Simulation summary

At the r2SCAN+D3(BJ) level, Al2In3P4Sb [Imm2] shows a volume of 24.8 Å³/atom. At the DFT-r2SCAN level, Hf3ZrTi2Au3Cu3 [Cmm2] (-1.2% uniaxial strain along [001]) shows a volume of 17.2 Å³/atom. According to DFT-PBEsol, BaSr2Cd2O5 [C2/m] has a volume of 15.8 Å³/atom. According to DFT-r2SCAN, HfNb [Fd-3m] has a volume of 19.9 Å³/atom.